* RbAgH2Cl4 in I222, keeping the RbAgH2Br4 lattice: mTASK calculated band gap E_g 5.53 eV
* trigonal silver fulminate (AgNCO) in R-3, under 8 GPa pressure: HSE06 calculated band gap E_g 4.34 eV
* TiCuB (titanium copper boride) in Cmcm, biaxial ε_∥ = -1.5%, (001) plane: r2SCAN calculated band gap E_g 0.00 eV
* Ga2AlAs3 in P-3m1: LDA calculated band gap E_g 0.00 eV
* Ba4AsI5 in C2/m, on the lattice of Pb4AsI5: rev-vdW-DF2 calculated band gap E_g 1.25 eV
* AuC2N3 in Cmcm, biaxial ε_∥ = -2.4%, (001) plane: HSE06+D3 calculated band gap E_g 3.49 eV
* Hg2PdCu3 intermetallic in P-3m1: HSEsol+SOC calculated band gap E_g 0.00 eV
* Sc3InGa2N6 in P3m1, on the lattice of Sc3InAl2N6: GW (G0W0@HSE06) calculated band gap E_g 1.70 eV